First-principles data

r2SCAN+rVV10 predicts that Ga2RuBr8 (C2/m) has a formation energy of -0.73 eV/atom. r²SCAN gives Ta8Sn (I4/mmm) a volume of 18.4 Å³/atom. r2SCAN+rVV10 gives RbTe2F9 (P-1) a mean Bader charge (Rb) of 0.94 e, a mean Bader charge (Te) of 2.79 e and a mean Bader charge (F) of -0.72 e. r²SCAN predicts that K2Tl2CdF6 (C2/m) has an energy above hull of 46 meV/atom, a cohesive energy of 3.51 eV/atom, a density of 5.31 g/cm³ and a formation energy with spin-orbit coupling of -2.367 eV/atom.